| Compound | Case | Method | Lowest Wiberg bond order from Sr to the ligand's carboxyl O | Highest Wiberg bond order from Sr to the ligand's carboxyl O | Wiberg bond order from Sr to the ligand's alcohol OH | Wiberg bond order from Sr to hydroxide | Lowest Wiberg bond order from Sr to water | Highest Wiberg bond order from Sr to water |
|---|---|---|---|---|---|---|---|---|
| [Sr(C6H5O7)(OH)(H2O)4]²⁻ anion in water | distorted square antiprismatic, singlet, ligand bound by 1 alcohol OH and 2 carboxyl O, protonated at coordinated alcohol O; ligand, in any protonation state: citrate | ωB97M-V/SMD//B3LYP-D4 with no outer waters | 0.05 | 0.07 | 0.04 | 0.05 | 0.04 | 0.05 |